Crystal; Space group; System; Theory; Remark; Result
MgMnSi; P4/nmm; ε_[001] = +1.2%, uniaxial; HSE06; -; calculated VBM–CBM gap 0.00 eV
YbSrTi2O6; I-42m; pressure: 4 GPa; HSE06; 4f levels left out; calculated VBM–CBM gap 3.88 eV
Mn5Ga2Al; I4/mmm; -; r2SCAN; "not the ground state; doubtful: it relaxed to a cell whose proportions differ from the given one's by over 8%"; lowest zone-centre optic mode frequency (negative when imaginary) 142.4 cm^-1
Bi2Te3O10; C2/c; (001) biaxial strain, ε = -1.5%; MACE-MPA-0 (machine-learned potential); doubtful: it relaxed to a cell whose proportions differ from the given one's by over 8%; "strain energy 1.368 meV/atom; direction-averaged in-plane stress σip (positive for tension) -0.859 GPa"